Calculated properties

Formula, System, Functional, Remark, Reaction energy for the conversion step [eV]
pristine rutile SnO2(110), "reaction Sn* + TaF5(g) → [1 Ta in Sn's place, with 1 F adsorbed]* + SnF4(g) at a top Sn atom (originally bonded to 5 O), 1.29 nm² cell", HSE06-D3(BJ)//r2SCAN+rVV10, not checked against measurements; sensitive to the slab's thickness, 0.97